Task: estimate the DFT-r2SCAN result for Cd-site Hg in wurtzite cadmium telluride (1 in 18).
Answer: cell parameter a 4.633 angstrom, length of lattice vector c 7.596 angstrom, mean dopant–neighbour distance over the 4 closest atoms 2.849 angstrom and volume change per atom 0.043 %

Q: What does DFT-PBEsol give for Co2Ag3Cu3 [C2/m]?
A: The calculated E_gap is 0.00 eV.

Q: What does DFT-HSE06 give for BaPt3 [R-3m]?
A: The near-Fermi-level density of states (DOS, window half-width ≈ 0.2 eV) is 0.439 states/eV per atom.

Task: estimate the DFT-r2SCAN result for a (100)-oriented surface of double perovskite strontium cobalt tungstate [I4/m] (5.5 Å film) (remark: not the ground state).
Answer: valence band maximum below the vacuum level 4.95 eV